First-principles data

[PET-MAD-S 1.6 (machine-learned potential)] ordered Hf0.5Ti0.5C (space group #65) (remark: without LO-TO splitting): top optical phonon = 652 cm⁻¹
[PBE] ordered CuAl0.5Ga0.5O2 (space group #164), -1.6% (10-10) biaxial strain: lattice constant c = 11.32 Å, density = 5.628 g/cm³, mean distance to the nearest neighbour = 1.875 Å, shortest distance from Ga to its first shell of neighbours = 1.977 Å, longest distance from Ga to its first shell of neighbours = 2.001 Å, strain normal to the (10-10) plane = 1.114 %